Calculated properties

When intact In–O bond near the amorphous SiO$_2$/amorphous InGaZnO$_4$ interface (1.8 Å into the amorphous InGaZnO4 from interface 1, total charge 0, reaction: In-O + H2 → In-H + H-O) is calculated with RPBE + transition-state theory with a kT/h prefactor (remark: one path at one site in one model; not checked against measurements), the log10(k$_f$/s⁻¹) with zero-point energy correction at 125 °C is 9.9 and the log10(k$_f$/s⁻¹) with zero-point energy correction at 400 °C is 11.4.
We ran HISS + transition-state theory with a kT/h prefactor on a gallium dangling bond back-bonded to three nitrogen atoms near the interface of SiO$_2$ on polar GaN faces (0.7 Å into the GaN from interface 1, the Ga face, (0001), of GaN against SiO2, total charge 0, reaction: Ga• + H2 → Ga-H + H) (remark: one path at one site in one model; the released atom ends up bonded, not free; an end point may not be fully relaxed; not checked against measurements) and found that its log10(k$_f$/s⁻¹) with zero-point energy correction at 125 °C is 2.7, its log10(k$_f$/s⁻¹) with zero-point energy correction at 400 °C is 7.1, its log10 k$_r$ (s⁻¹, ZPE-corrected, T = 125 °C) is 8.5 and its log10 k$_r$ (s⁻¹, ZPE-corrected, T = 400 °C) is 10.6.